At the r2SCAN level, the (001) perovskite CaRuO3 surface (5.3 Å thin film) shows a net magnetization of 0.40 μ_B/atom. At the r2SCAN level, Rb2P2MnS6 [#14] shows a net magnetization of 0.45 μ_B/atom. According to HSE06, the (100) surface of TaMnPt2 [I4/mmm] (7.7 Å film) has a net magnetization of 0.91 μ_B/atom. According to r2SCAN, GdFe2B2 [I4/mmm] has a net magnetization of 1.83 μ_B/atom.